Computed values

Crystal & Functional & Remark & Result \\
\hline
amorphous Fe61B29Ti10 alloy & DFT-r2SCAN & a learned potential made the glass & harmonic specific heat at 500 K 0.550 J/g·K; harmonic specific heat at 600 K 0.562 J/g·K \\
a-Hf0.95Si0.05O2 & r2SCAN+rVV10 & a learned potential made the glass & harmonic specific heat at 500 K 0.327 J/g·K; harmonic specific heat at 600 K 0.339 J/g·K \\
amorphous Hf88Si12 oxide & r2SCAN+rVV10 & a learned potential made the glass & harmonic specific heat at 100 K 0.119 J/g·K; harmonic specific heat at 150 K 0.178 J/g·K; harmonic specific heat at 200 K 0.224 J/g·K; harmonic specific heat at 250 K 0.260 J/g·K; harmonic specific heat at 300 K 0.286 J/g·K; harmonic specific heat at 400 K 0.322 J/g·K \\
a-Si0.17C0.83 (mass density 2.318 g cm⁻³) & r2SCAN+rVV10 & a learned potential made the glass & harmonic specific heat at 500 K 1.16 J/g·K; harmonic specific heat at 600 K 1.27 J/g·K \\
a-Te39Se37Sb24 & r2SCAN+rVV10 & a learned potential made the glass & harmonic specific heat at 100 K 0.187 J/g·K; harmonic specific heat at 150 K 0.208 J/g·K; harmonic specific heat at 200 K 0.217 J/g·K; harmonic specific heat at 250 K 0.222 J/g·K; harmonic specific heat at 300 K 0.224 J/g·K; harmonic specific heat at 400 K 0.227 J/g·K \\
amorphous Ti54Ni46 & DFT-r2SCAN & a learned potential made the glass; some cells are partly ordered & harmonic specific heat at 500 K 0.459 J/g·K; harmonic specific heat at 600 K 0.463 J/g·K \\
amorphous Mo52Ta26Ti22 alloy & DFT-r2SCAN & a learned potential made the glass; some cells are partly ordered & harmonic specific heat at 500 K 0.227 J/g·K; harmonic specific heat at 600 K 0.229 J/g·K \\
a-SiO2-Y2O3-La2O3 (19.6 mol% Y2O3 and 11.1 mol% La2O3, balance SiO2) & r2SCAN+rVV10 & a learned potential made the glass & harmonic specific heat at 100 K 0.211 J/g·K; harmonic specific heat at 150 K 0.313 J/g·K; harmonic specific heat at 200 K 0.393 J/g·K; harmonic specific heat at 250 K 0.455 J/g·K; harmonic specific heat at 300 K 0.505 J/g·K; harmonic specific heat at 400 K 0.575 J/g·K \\
a-B0.45N0.29H0.26 (mass density 2.031 g cm⁻³) & r2SCAN+rVV10 & a learned potential made the glass & harmonic specific heat at 500 K 1.64 J/g·K; harmonic specific heat at 600 K 1.84 J/g·K \\
a-Si0.62Mg0.17Y0.11Al0.1OxNy (N/(N+O) = 0.56) & r2SCAN+rVV10 & a learned potential made the glass & harmonic specific heat at 100 K 0.207 J/g·K; harmonic specific heat at 150 K 0.350 J/g·K; harmonic specific heat at 200 K 0.476 J/g·K; harmonic specific heat at 250 K 0.581 J/g·K; harmonic specific heat at 300 K 0.667 J/g·K; harmonic specific heat at 400 K 0.793 J/g·K \\
a-Sn0.45In0.42Zn0.13O1.66 & r2SCAN+rVV10 & a learned potential made the glass & harmonic specific heat at 500 K 0.438 J/g·K; harmonic specific heat at 600 K 0.451 J/g·K \\
amorphous CaO-doped SiO2 (23 mol% CaO) & r2SCAN+rVV10 & a learned potential made the glass & harmonic specific heat at 500 K 0.939 J/g·K; harmonic specific heat at 600 K 0.995 J/g·K \\
amorphous Fe56Co24B20 & DFT-r2SCAN & a learned potential made the glass & harmonic specific heat at 100 K 0.231 J/g·K; harmonic specific heat at 150 K 0.331 J/g·K; harmonic specific heat at 200 K 0.390 J/g·K; harmonic specific heat at 250 K 0.427 J/g·K; harmonic specific heat at 300 K 0.452 J/g·K; harmonic specific heat at 400 K 0.480 J/g·K \\
a-Ga0.4O0.6 & r2SCAN+rVV10 & a learned potential made the glass & harmonic specific heat at 500 K 0.587 J/g·K; harmonic specific heat at 600 K 0.609 J/g·K \\
amorphous SiO2-doped Nb2O5 (13.1 mol% SiO2) & r2SCAN+rVV10 & a learned potential made the glass & harmonic specific heat at 500 K 0.591 J/g·K; harmonic specific heat at 600 K 0.614 J/g·K \\
amorphous Hf93La7 oxynitride with 35% N & r2SCAN+rVV10 & a learned potential made the glass & harmonic specific heat at 500 K 0.296 J/g·K; harmonic specific heat at 600 K 0.306 J/g·K \\
amorphous Ga2O3-doped SnO2 (18.3 mol% Ga2O3) & r2SCAN+rVV10 & a learned potential made the glass & harmonic specific heat at 500 K 0.473 J/g·K; harmonic specific heat at 600 K 0.490 J/g·K \\
a-Ge29Se29Te23Sb19 & r2SCAN+rVV10 & a learned potential made the glass & harmonic specific heat at 500 K 0.255 J/g·K; harmonic specific heat at 600 K 0.256 J/g·K \\
a-Al2O3-ZrO2-HfO2 (40.8 mol% Al2O3 and 9.9 mol% HfO2, balance ZrO2) & r2SCAN+rVV10 & a learned potential made the glass & harmonic specific heat at 500 K 0.665 J/g·K; harmonic specific heat at 600 K 0.694 J/g·K \\
a-Al2O3-HfO2 (38.9 mol% Al2O3, balance HfO2) & r2SCAN+rVV10 & a learned potential made the glass & harmonic specific heat at 500 K 0.481 J/g·K; harmonic specific heat at 600 K 0.503 J/g·K \\
a-ZrO2-HfO2-La2O3-MgO (29.9 mol% HfO2, 14.9 mol% La2O3 and 13.8 mol% MgO, balance ZrO2) & r2SCAN+rVV10 & a learned potential made the glass & harmonic specific heat at 100 K 0.155 J/g·K; harmonic specific heat at 150 K 0.233 J/g·K; harmonic specific heat at 200 K 0.293 J/g·K; harmonic specific heat at 250 K 0.335 J/g·K; harmonic specific heat at 300 K 0.366 J/g·K; harmonic specific heat at 400 K 0.403 J/g·K \\
amorphous Fe74B20P6 alloy & DFT-r2SCAN & a learned potential made the glass & harmonic specific heat at 100 K 0.231 J/g·K; harmonic specific heat at 150 K 0.335 J/g·K; harmonic specific heat at 200 K 0.400 J/g·K; harmonic specific heat at 250 K 0.441 J/g·K; harmonic specific heat at 300 K 0.468 J/g·K; harmonic specific heat at 400 K 0.500 J/g·K \\
a-Ta2O5-SiO2-Al2O3-TiO2 (31.3 mol% SiO2, 19.4 mol% TiO2 and 9.7 mol% Al2O3, balance Ta2O5) & r2SCAN+rVV10 & a learned potential made the glass & harmonic specific heat at 100 K 0.152 J/g·K; harmonic specific heat at 150 K 0.229 J/g·K; harmonic specific heat at 200 K 0.291 J/g·K; harmonic specific heat at 250 K 0.340 J/g·K; harmonic specific heat at 300 K 0.378 J/g·K; harmonic specific heat at 400 K 0.431 J/g·K \\
a-Zr0.54Hf0.27Ti0.19O2 & r2SCAN+rVV10 & a learned potential made the glass & harmonic specific heat at 500 K 0.481 J/g·K; harmonic specific heat at 600 K 0.497 J/g·K \\